Within LDA, trigonal GeSi₅ [P3m1, No. 156] is found to have a computed smallest direct gap of 1.315 eV.